Simulation summary

When wurtzite ZnO with Be on 8.33% of the cation sites ((0001) film at 0% biaxial strain, one quasi-random Zn44Be4O48 cell, single domain) is calculated with DFT-LDA (remark: not checked against measurements), the elastic constant C11 is 230 GPa, the elastic constant C12 is 138 GPa, the elastic constant C13 is 123 GPa, the elastic constant C33 is 250 GPa and the elastic constant C44 is 42 GPa.
We ran r2SCAN+rVV10 on wz-ZnO with La and compensating vacancies on 4.17% and 2.08% of the cation lattice sites, respectively (σ = 0, monodomain, single SQS configuration, Zn₄₅La₂O₄₈) (remark: not checked against measurements) and found that its elastic constant C11 is 178 GPa, its elastic constant C12 is 110 GPa, its elastic constant C13 is 96 GPa, its elastic constant C33 is 193 GPa and its elastic constant C44 is 33 GPa.
When Hf₀.₅Zr₀.₅O₂:(Al,F) in the polar Pca2₁ phase, 12.5% cation-site Al and 6.25% anion-site F (σ = 0, Hf₁₄Zr₁₄Al₄O₆₀F₄ SQS (one configuration), monodomain, direction 1 = longest axis, direction 3 = +P defined from the fluorite structure) is calculated with DFT-LDA (remark: not checked against measurements; a more distorted form of the stress-free polar phase is lower), the elastic constant C11 is 327 GPa, the elastic constant C22 is 376 GPa, the elastic constant C33 is 380 GPa, the elastic constant C23 is 131 GPa, the elastic constant C13 is 99 GPa and the elastic constant C12 is 132 GPa.
When wurtzite GaN with B on 8.33% of the cation sites ((0001) film at -1% biaxial strain, one quasi-random Ga44B4N48 cell, single domain) is calculated with DFT-LDA (remark: not checked against measurements), the elastic constant C11 is 407 GPa, the elastic constant C12 is 159 GPa, the elastic constant C13 is 110 GPa, the elastic constant C33 is 446 GPa and the elastic constant C44 is 102 GPa.
When wurtzite GaN with 4.17% Ca and 2.08% Ta on the cation sublattice (σ = 0, monodomain, single SQS configuration, Ga₄₅Ca₂TaN₄₈) is calculated with DFT-LDA (remark: not checked against measurements), the elastic constant C11 is 336 GPa, the elastic constant C12 is 136 GPa, the elastic constant C13 is 107 GPa, the elastic constant C33 is 359 GPa and the elastic constant C44 is 87 GPa.
We ran r2SCAN+rVV10 on polar orthorhombic (Pca21) HfO₂ with Sc on 12.5% of the cation sites and Ta on 12.5% of the cation sites (σ = 0, Hf₂₄Sc₄Ta₄O₆₄ SQS (one configuration), monodomain, direction 1 = longest axis, direction 3 = +P defined from the fluorite structure) (remark: not checked against measurements) and found that its elastic constant C11 is 389 GPa, its elastic constant C22 is 408 GPa, its elastic constant C33 is 398 GPa, its elastic constant C23 is 130 GPa, its elastic constant C13 is 109 GPa and its elastic constant C12 is 147 GPa.
When wurtzite GaN with La on 33.3% of the cation sites (stress-free, one quasi-random Ga32La16N48 cell, single domain) is calculated with DFT-LDA (remark: not checked against measurements), the elastic constant C11 is 165 GPa, the elastic constant C12 is 95 GPa, the elastic constant C13 is 105 GPa, the elastic constant C33 is 215 GPa and the elastic constant C44 is 33 GPa.
We ran r2SCAN meta-GGA on wurtzite AlN with 25% Mg and 12.5% Ta on the cation sublattice ((0001) film, -1% biaxial strain, one Al₃₀Mg₁₂Ta₆N₄₈ SQS, single-domain) (remark: not checked against measurements) and found that its elastic constant C11 is 319 GPa, its elastic constant C12 is 137 GPa, its elastic constant C13 is 110 GPa, its elastic constant C33 is 261 GPa and its elastic constant C44 is 90 GPa.
When wurtzite ZnO with Na on 4.17% of the cation sites and B on 4.17% of the cation sites (stress-free, one quasi-random Zn44Na2B2O48 cell, single domain) is calculated with r2SCAN meta-GGA (remark: not checked against measurements), the elastic constant C11 is 203 GPa, the elastic constant C12 is 122 GPa, the elastic constant C13 is 108 GPa, the elastic constant C33 is 219 GPa and the elastic constant C44 is 39 GPa.
We ran DFT-LDA on polar orthorhombic (Pca21) Hf₀.₅Zr₀.₅O₂ with Ga on 6.25% of the cation sites and Ta on 6.25% of the cation sites (σ = 0, Hf₁₄Zr₁₄Ga₂Ta₂O₆₄ SQS (one configuration), monodomain, direction 1 = longest axis, direction 3 = +P defined from the fluorite structure) (remark: not checked against measurements) and found that its elastic constant C11 is 379 GPa, its elastic constant C22 is 391 GPa, its elastic constant C33 is 387 GPa, its elastic constant C23 is 134 GPa, its elastic constant C13 is 118 GPa and its elastic constant C12 is 150 GPa.
We ran r2SCAN+rVV10 on polar orthorhombic (Pca21) Hf₀.₅Zr₀.₅O₂ with Lu on 12.5% of the cation sites and Nb on 12.5% of the cation sites (σ = 0, Hf₁₂Zr₁₂Lu₄Nb₄O₆₄ SQS (one configuration), monodomain, direction 1 = longest axis, direction 3 = +P defined from the fluorite structure) (remark: not checked against measurements) and found that its elastic constant C11 is 356 GPa, its elastic constant C22 is 381 GPa, its elastic constant C33 is 369 GPa, its elastic constant C23 is 123 GPa, its elastic constant C13 is 102 GPa and its elastic constant C12 is 135 GPa.
We ran HSE06 hybrid DFT on wurtzite Al₀.₇₅Sc₀.₂₅N:Zn (6.25% of cation sites) with compensating N vacancies (2.08% of N sites) (σ = 0, monodomain, single SQS configuration, Al₃₃Sc₁₂Zn₃N₄₇) (remark: not checked against measurements) and found that its elastic constant C11 is 305 GPa, its elastic constant C12 is 138 GPa, its elastic constant C13 is 120 GPa, its elastic constant C33 is 238 GPa and its elastic constant C44 is 94 GPa.
When polar orthorhombic (Pca21) Hf0.5Zr0.5O2 with Ge on 6.25% of the cation sites ((111) film at +1% biaxial strain, one quasi-random Hf15Zr15Ge2O64 cell, single domain, axis 1 the long one and 3 along the polarization as counted from fluorite) is calculated with r2SCAN+rVV10 (remark: not checked against measurements), the elastic constant C11 is 275 GPa, the elastic constant C22 is 376 GPa, the elastic constant C33 is 380 GPa, the elastic constant C23 is 128 GPa, the elastic constant C13 is 77 GPa and the elastic constant C12 is 105 GPa.
We ran r2SCAN+rVV10 on polar orthorhombic (Pca21) Hf₀.₅Zr₀.₅O₂ ((111) thin film under 0% epitaxial strain, equal biaxial, one Hf₁₆Zr₁₆O₆₄ SQS supercell, single-domain, Cartesian 1 along the longest lattice vector of the polar cell, 3 along +P with fluorite as the zero of polarization) (remark: not checked against measurements) and found that its elastic constant C11 is 396 GPa, its elastic constant C22 is 405 GPa, its elastic constant C33 is 391 GPa, its elastic constant C23 is 131 GPa, its elastic constant C13 is 116 GPa and its elastic constant C12 is 154 GPa.
When layer-ordered wurtzite GaN with Sc on 33.3% of cation sites, all in every second (0001) cation layer (Ga₃₂Sc₁₆N₄₈ periodic cell, no epitaxial constraint, relaxed lattice, free of domain walls) is calculated with HSE06 hybrid DFT (remark: not checked against measurements), the elastic constant C11 is 294 GPa, the elastic constant C12 is 128 GPa, the elastic constant C13 is 118 GPa, the elastic constant C33 is 264 GPa and the elastic constant C44 is 72 GPa.
We ran DFT-LDA on wurtzite AlN with 8.33% Mg and 8.33% Ti on the cation sublattice ((0001) film, -2% biaxial strain, one Al₄₀Mg₄Ti₄N₄₈ SQS, single-domain) (remark: not checked against measurements) and found that its elastic constant C11 is 388 GPa, its elastic constant C12 is 171 GPa, its elastic constant C13 is 125 GPa, its elastic constant C33 is 356 GPa and its elastic constant C44 is 96 GPa.